Simulation summary

KSrN3H6 (P21/c, No. 14) by r2SCAN meta-GGA -> electron effective mass along a direction 8° from the reciprocal axis c* 0.41 m_e, electron m* at 8° relative to the a axis 0.51 m_e, b-axis electron effective mass 0.52 m_e
Hf3SiO8 (P-43m, No. 215) by r2SCAN meta-GGA -> number of electrons in occupied 5d states per Hf atom 1.7, centre of gravity of the occupied Hf 5d states with respect to the top of the valence band -3.53 eV, number of electrons in occupied 3p states per Si atom 0.8, centre of gravity of the occupied Si 3p states with respect to the top of the valence band -4.73 eV, number of electrons in occupied 2p states per O atom 5.0, centre of gravity of the occupied O 2p states with respect to the top of the valence band -2.73 eV
Cu5Pd6Fe (Cmmm, No. 65) by r2SCAN meta-GGA -> total magnetic moment per atom 0.37 μB/atom
Ag2Pt5Ni (I4/mmm, No. 139) by r2SCAN meta-GGA -> product of resistivity and electron mean free path along the least favourable axis 23.2 ×10⁻¹⁶ Ω m², charge-current spin polarization Pj 8 %
C7H5BF2O3 (P21/c, No. 14) by r2SCAN+rVV10 shifted to the HSE06 gap -> static index of refraction (electronic only) 1.76, high-frequency dielectric constant 3.10, index of refraction n for 589 nm light 1.83, zero-frequency electronic birefringence Δn(0) 0.480, Δn at 589 nm 0.566, Abbe no. 14
AuIrCa4 (C2/c, No. 15) by r2SCAN meta-GGA -> ε2^inter(0.5 eV) 59, ε2^inter(0.75 eV) 41, ε2^inter(1 eV) 31, ε2^inter(1.25 eV) 25, ε2^inter(1.5 eV) 19, ε2^inter(2 eV) 11
SnGa2Ta5 (I4/mcm, No. 140) by r2SCAN meta-GGA -> CIELAB lightness L* 74, CIELAB a* (+ red, − green) 1, b* 1, colour coordinate C* (CIELAB) 2
NpCe2Na3Te6 (C2/m, No. 12) by r2SCAN+rVV10 -> heat of formation -1.49 eV atom⁻¹